DFT results

With r2SCAN with semicore states, we obtain for an O atom (bonded to 4 In at 2.06 to 2.57 Å) in a-InGaZnO4 (low density, 4.75 g/cc) (pristine, quenched model 3) (remark: such values missed their lab check; a learned potential made the glass) a quadrupole coupling C_Q of ¹⁷O of 4.52 MHz.